{"compound": "AuCTi₃", "space_group": "Cmcm", "system": "neutral missing Au atom (VAu), 30-atom supercell", "method": "HSEsol", "density of states within about 0.4 eV of the Fermi energy [states/eV per atom]": 0.498}